DFT results

Q: What does HSE06 + SOC give for holes in ScF3 in Pm-3m?
A: The S at carrier concentration 1e+18 cm⁻³ and T = 300 K is 819 μV/K, the S at carrier concentration 1e+19 cm⁻³ and T = 300 K is 621 μV/K, the S at carrier concentration 1e+20 cm⁻³ and T = 300 K is 423 μV/K and the S at carrier concentration 1e+21 cm⁻³ and T = 300 K is 228 μV/K.

Q: What does r²SCAN + SOC give for mobile electrons in cubic BaTiO₃?
A: The S at carrier concentration 1e+18 cm⁻³ and T = 300 K is -619 μV/K, the S at carrier concentration 1e+19 cm⁻³ and T = 300 K is -422 μV/K, the S at carrier concentration 1e+20 cm⁻³ and T = 300 K is -234 μV/K and the S at carrier concentration 1e+21 cm⁻³ and T = 300 K is -86 μV/K.

Task: estimate the r²SCAN + SOC result for mobile electrons in GeSb₂Se₄ in R3̄m (remark: The undoped crystal's own electrons and holes change the coefficient by 10 μV/K or more up to 10¹⁹ per cm³ at 600 K and up to 10¹⁹ at 900 K, and the second set's often at heavier doping and lower temperature too. Those values, of which some even have their sign reversed, hang on the gap, and on giving electrons and holes the same relaxation time. r2SCAN usually makes a gap too narrow. HSE06 gives these bands a gap of 0.30 eV).
Answer: S at carrier concentration 1e+18 cm⁻³ and T = 300 K -279 μV/K, S at carrier concentration 1e+19 cm⁻³ and T = 300 K -130 μV/K and S at carrier concentration 1e+20 cm⁻³ and T = 300 K -59 μV/K

Task: estimate the HSE06 + SOC result for positive charge carriers (holes) in PbZrO₃ in R3̄.
Answer: S at carrier concentration 1e+18 cm⁻³ and T = 300 K 478 μV/K, S at carrier concentration 1e+19 cm⁻³ and T = 300 K 284 μV/K, S at carrier concentration 1e+20 cm⁻³ and T = 300 K 116 μV/K and S at carrier concentration 1e+21 cm⁻³ and T = 300 K 36 μV/K